Calculated properties

* alpha-cristobalite SiO2 (101) surface, single silanol coverage 4.9 /nm², reaction O-WCl4* + BH3 → O-WHCl3* + BH2Cl (ligand swap with a co-reactant; following O-H* + WCl5 → O-WCl4* + HCl; the grafted W is bonded to one O and one OH of the surface), 1.63 nm² surface cell: r2SCAN+rVV10 (remark: not checked against measurements) pre-reaction adsorption energy, negative when bound -0.98 eV, reaction energy from separated reactants to separated products 0.15 eV, reaction energy ΔE, separated reactants → separated products, at the most favorable site found 0.07 eV, ΔE_rxn from the separated reactants to the adsorbed products, prior to desorption -0.67 eV, energy needed to release the adsorbed product into the gas phase 0.82 eV